r²SCAN ΔSCF run on cubic C (space group Fd-3m, No. 227), substitutional Se (SeC), charge 0, atom: Se with 7 C at 1.83 to 2.38 Å, part of the defect (remark: such values missed their lab check, which had only other elements) finished: core-level Se 3d binding-energy shift (relative to Se on C's site at charge +2) = -4.84 eV, initial-state part of the Se 3d shift (relative to Se on C's site at charge +2) = -4.56 eV, final-state (screening) part of the Se 3d shift (relative to Se on C's site at charge +2) = -0.28 eV
PBE0-D3(BJ)/SMD//B3LYP-D4 run on aqueous oxidation of the Si-Si bond of Si(SiH3)(OH)2-SiH3 (a cluster model of silicon) by H2O2 with F⁻, +3 explicit H2O, [preassociated etchant] = 1 M, stepwise oxidation (remark: this method missed its lab check) finished: Gibbs energy of the reactant complex relative to the separated reactants (25 °C) = 4.4 kJ/mol, Gibbs energy of the intermediate relative to the separated reactants (adduct, 25 °C) = 51.9 kJ/mol, Gibbs energy of the second transition state relative to the separated reactants (Si-O forms, Si-Si breaks, O-O breaks and 2 H transfers, 25 °C) = 46.4 kJ/mol, Gibbs energy of the product complex relative to the separated reactants (25 °C) = -519.1 kJ/mol
PBE0-D3(BJ)//ωB97X-D3(BJ) run on the reactant complex of the gas-phase reaction MoOF4 + Si(OOH)(OSiH3)3 → MoO(OOSi(OSiH3)3)F3 + HF, singlet; second reactant: a molecular model of a hydroperoxide; surface modeled: silica (remark: not checked against measurements) finished: enthalpy at 298 K relative to the separated reactants = -69.1 kJ/mol
PBEsol + a wind-force scattering model run on cubic Cu (space group Fm-3m, No. 225), jump of one solute Pd atom into a neighboring Cu vacancy, jump distance 2.53 Å, fractional displacement (0, 0.5, 0.5) (remark: the same calculation in r2SCAN missed its lab check) finished: electron-wind coefficient K, the wind's effective charge times the resistivity (negative if pushed along the electron flow) (current along the jump) = -126 μΩ cm
ωB97M-V without VV10//ωB97X-D3(BJ) run on gaseous Ag(O2CH), name: (formato)silver finished: dipole moment = 4.24 D
r²SCAN with HSE06 band edges run on ScAl7N8 (space group Cm), interstitial Mo, an ordered alloy (remark: a lower state may be missing; less sure for a partly filled d or f shell; an unsure finite-size correction; a charge may not be stable; the host's gap may be too narrow) finished: transition level above valence band (+5/+4) = 0.92 eV, transition level below conduction band (+5/+4) = 4.42 eV, transition level above valence band (+4/+3) = 0.97 eV, transition level below conduction band (+4/+3) = 4.37 eV
optB88-vdW//r²SCAN+rVV10 run on bare Mo(110) surface, tetrakis(dimethylamido)molybdenum adsorbed on a full inhibitor layer of bis(dimethylamino)dimethylsilane (bound by SiMe2(NMe2)2 → SiC6H17N2* + ½ H2; 2.0 per nm²), less one molecule per cell,, slab cell with a surface area of 1.54 nm² (remark: not checked against measurements; the inhibitors move aside, over an unknown barrier) finished: molecular adsorption energy (negative if bound) = -1.65 eV
optB88-vdW on rev-vdW-DF2 geometries run on bare α-Al2O3(0001), ordered monolayer of the sulfonic acid C10H5F17O3S (R-SO3H → RSO3* + H*, R = 1H,1H,2H,2H-perfluorodecyl, H* on a surface anion) (remark: this kind of calculation missed its lab check; at one density or more, a surface atom has sunk, which raises the work function, and another form may be as low) finished: packing density with the lowest energy per molecule (out of 2.04, 2.56 and 3.41) = 2.04 molecules/nm²